Simulation summary

Crystal, Space group, System, Method, Remark, Result
"InGaZnO₄ (amorphous, low density, 5.24 g/cm³)", -, "Ga atom (bonded to 4 O; 3.80 Å from the defect) at an O vacancy holding one H (charge -1; as H on metal; the missing O was bonded to 1 Ga and 2 Zn; nearest metals Zn at 1.3 Å, Zn at 1.6 Å, Ga at 1.7 Å, In at 3.1 Å and Zn at 3.5 Å)", r2SCAN, "not checked against measurements; a learned potential made the glass; metals trap two of the electrons, and in HSE06 such forms are almost never as stable as charge +1; without the cell's charged background, about 0.2 eV higher per unit of positive charge; with the core hole its sign may differ", "Ga 1s binding energy shift without final-state effects, relative to the Ga average in the defect-free film -0.10 eV; initial-state Ga 1s core-level binding energy shift relative to the same atom in the defect-free structure 0.12 eV"
gaseous MnH(CO)2⁻, -, anion of: dicarbonylhydridomanganese, ωB97M-V//ωB97X-D3(BJ), spin-contaminated, ground-state 2S + 1 value 4
reaction Ru(CH2CHCHCH2)(PhEt)* → Ru(cyclo[C(CHCH3)CHCHCHCHCH])(CH2CHCHCH2)* + H* on Ru(0001) precovered with 3.8 NH per nm², -, "1.59 nm² cell, PhEt: ethylbenzene", harmonic transition-state theory on r2SCAN+rVV10//rev-vdW-DF2, "the same calculation in rev-vdW-DF2 missed its lab check on clean surfaces' barriers; may be too fast, as any rise to the separated fragments isn't counted", "log10(kf/s⁻¹) at 200 °C 13.0; log10(kf/s⁻¹) at 300 °C 13.1; log10(kf/s⁻¹) at 400 °C 13.1; log10 of the reactive sticking probability at 300 °C, assuming no blocking by the layer 0.0"
amorphous In-Ga-Zn oxide (In:Ga:Zn = 5:1:6), -, "Ga atom (with a share of the trapped electrons; neighbours O at 1.96, 1.97 and 1.99 Å; nearest metal Zn at 2.54 Å; 1.52 Å from the defect) at an O vacancy (charge 0; the missing O was bonded to 1 In, 1 Ga and 1 Zn; nearest metals Ga at 1.5 Å, Zn at 1.7 Å, In at 2.4 Å, Zn at 3.2 Å and In at 3.7 Å)", r2SCAN ΔSCF, not checked against measurements; a learned potential made the glass, ΔBE(Ga 2p) relative to the Ga mean in the defect-free film -0.31 eV
the aqueous equilibrium [TaO(OH)3(H2O)2] + CH2O2 ⇌ [Ta(CHO2)(OH)4(H2O)] + H2O, -, "ligand, in any protonation state: formate", LC-ωPBE-D3(BJ)/SMD//B3LYP-D4 with no outer waters, "not checked against measurements, and ωB97M-V/SMD's mean absolute error on binding constants is 8.1 log units", decimal logarithm of the equilibrium constant K at 25 °C 5.5
gaseous MoCl3(NCMe)⁺, -, "triplet, cation of: (acetonitrile)trichloromolybdenum", ωB97X-D3(BJ), -, E_ZPE 1.405 eV
hexagonal molybdenum monophosphide, P6̄m2, "free-standing 2.39 nm thick (0001) film, 15 atomic layers, both faces Mo-terminated, 300 K, current along [11-20]", RPBE on rescaled r2SCAN geometries, not checked against measurements, Sharvin conductance per unit width 18.9 G₀/nm; ballistic conductance per unit area 0.610 ×10¹⁵ S/m²; ballistic conductance per area normalized to the bulk value 1.01; σ/σ_bulk in the constant relaxation time approximation with τ = τ_bulk 0.683
HfO₂/SiO₂ gate stack on Si₀.₇₅Ge₀.₂₅(001) biaxially strained to Si, -, "Si atom (bonded to 2 O at 1.62 to 1.63 Å, 1 Si at 2.33 Å and 1 Ge at 2.33 Å; 0.6 Å into the Si0.75Ge0.25 from the Si0.75Ge0.25/SiO2 interface at the channel's upper face) in a stack", HSE06, one small model of the interface; the alloy is an ordered stand-in, IAO partial charge on Si in the ground state 1.09 e
"bare (010) surface of NiSi (space group Pnma, b < a and b < c)", -, "C atom (in CH3Al; bonded to 3 H and Al) of reacted AlHMe2 (split into CH4Al (on Ni and Si) and CH3 (on Si)), coverage 0.89 per nm²", RPBE ΔSCF on r2SCAN+rVV10 geometries, "its lab check passed, but had no case like this; the thin slab distorts; the surface is metastable, as it has a lower form; other products may be lower", "C 1s BE (vs. EF, one-point calibration to experiment) 283.01 eV"
non-crystalline Al₂O₃ with 7.2 surface OH groups per square nanometer, -, "H2 adsorbed on a full inhibitor layer of CF3COOH (bound by CF3COOH + OH* → C2O2F3* + H2O; 3.6 per nm²), 1.11 nm² cell, gas at 10 Pa", transition-state theory on r2SCAN+rVV10, this method missed its lab check on layers' densities and losses; one patch of a glass that a learned potential made; the slab has a lower form, "log10(θ) at adsorption-desorption equilibrium for the intact molecule, 250 °C, reactions ignored -8.0"
gas-phase reaction V(NEt2)4 → V(NHEt)(NEt2)3 + C2H4, -, -, ωB97M(2)//PBE0-D3(BJ), not checked against measurements, ΔH‡_298K for a single step 263.8 kJ mol⁻¹
B-substituted wurtzite AlN (8.33% cation-site substitution), -, "(0001) film at -3% biaxial strain, one quasi-random Al44B4N48 cell, single domain", r2SCAN+rVV10, not checked against measurements, elastic modulus C11 491 GPa; elastic modulus C12 194 GPa; elastic modulus C13 117 GPa; elastic modulus C33 473 GPa; elastic modulus C44 115 GPa